| compound | space group | case | functional | remark | result | lab value |
|---|---|---|---|---|---|---|
| stannite Cu2HgSnSe4 | - | - | r²SCAN+rVV10 | - | crystal density 6.51 g/cm³; energy above the convex hull of competing phases 6 meV per atom; cohesive energy of the solid 3.23 eV/atom | density = 6.514 g/cm³ (tetragonal, calculated from X-ray lattice parameters) |
| CoNi2H2 (cobalt nickel hydride) | #164 | species: H2, start: crystal | DFT-r2SCAN | - | relative mass loss Δm/m_0 on full H2 removal 1.13 % | - |
| Ti2RuAl intermetallic | #225 | - | DFT-r2SCAN | the magnetic order is undecided | maximum atomic magnetic moment μ_max 0.11 μ_B; μ_0M 0.05 T; magnitude of the spin polarization at the Fermi level 17 %; magnetic energy difference ΔE = E_other − E_FM (lowest-energy other order) 0.3 meV per magnetic atom | - |
| Rb2PtTe2 (rubidium platinum telluride) | #71 | - | r²SCAN+rVV10 | - | formation energy per atom -0.9 eV/atom | - |
| K2Be3S4 | C222 | - | DFT-PBE | - | crystal density 2.26 g/cm³; energy above the convex hull of competing phases 9 meV per atom; cohesive energy of the solid 3.90 eV/atom | - |
| Nb4WSi3 (niobium tungsten silicide) | #140 | - | DFT-PBE | - | net magnetic moment μ 0.0 μB/atom | - |
| CrVN2 (chromium vanadium nitride) | #194 | - | DFT-r2SCAN | - | crystal density 6.27 g/cm³; cohesive energy of the solid 5.48 eV/atom; DOS at the Fermi level 0.094 per eV per atom | - |
| cubic ZnZrF6 | - | - | DFT-r2SCAN | - | crystal density 3.44 g/cm³; cohesive energy of the solid 5.04 eV/atom | - |
| Tl2HgGeS4 | #31 | - | DFT-r2SCAN | - | formation energy per atom -0.4 eV/atom | - |
| Gd2Zr2N3 (gadolinium zirconium nitride) | #12 | - | DFT-r2SCAN | - | maximum atomic magnetic moment μ_max 6.96 μ_B; μ_0M 0.00 T; magnitude of the spin polarization at the Fermi level 0.0 %; magnetic energy difference ΔE = E_other − E_FM (lowest-energy other order) -32 meV per magnetic atom | - |
| Ba4PI4F | #23 | - | HSE06 under pressure (with r²SCAN+rVV10's cells and pressures) | - | volume deformation potential a_V of the smallest direct HSE06 gap 3.79 eV | - |
| HfCo2P2 (hafnium cobalt phosphide) | #62 | - | DFT-r2SCAN | - | maximum atomic magnetic moment μ_max 0.87 μ_B; μ_0M 0.29 T; magnitude of the spin polarization at the Fermi level 40 %; magnetic energy difference ΔE = E_other − E_FM (lowest-energy other order) 11 meV per magnetic atom | - |
| Bi4As2Te3 | #164 | - | r²SCAN+rVV10 | - | net magnetic moment μ 0.0 μB/atom | - |
| Li2CrVO4 (lithium chromium vanadium oxide) | #74 | - | r²SCAN+U | - | volume 9 Å3/atom | - |
| SrFe3O6 (strontium iron oxide) | #12 | - | DFT-r2SCAN | - | crystal density 4.33 g/cm³; energy above the convex hull of competing phases 116 meV per atom; cohesive energy of the solid 5.15 eV/atom | - |
| KFeCl4 (potassium iron chloride) | #5 | - | r²SCAN+U+rVV10 | - | net magnetic moment μ 0.0 μB/atom | - |